Calculated properties

According to MGGAC, La4In2O (I4/mmm) has a mean density of states in a window of roughly ±0.2 eV centred on EF of 0.627 states/eV per atom.
According to r2SCAN meta-GGA, Ta2Co3NiSi6 (R3m) (at 3 GPa) has a (V − V0)/V0 of -1.528 %.
According to PET-OMat-S (machine-learned potential), PuGa (P4/mmm) (remark: not the ground state) has a heat of formation of -0.41 eV per atom.
According to TASK, ScCuPb (P-62m) has a mean density of states in a window of roughly ±0.2 eV centred on EF of 0.162 states/eV per atom.
According to r2SCAN+D3(BJ)-ATM, TaRh5 (Cmmm) has a heat of formation of -0.42 eV per atom.
According to r2SCAN+rVV10, NiAlCl6 (C2/m) has a mean Ni-site bond distance (CN = 6) of 2.294 Å.
At the r2SCAN+D3(BJ) level, C6H14O5 (C2) (at 3 GPa) (remark: doubtful) shows a CBM effective mass of 3.23 m0.
According to PBEsol+DMFT, MnFe2Si (Fm-3m) has a maximum dynamically screened moment of a d shell in the paramagnetic state of 2.698 μB and a largest instantaneous d-shell moment m_inst of 3.037 μB.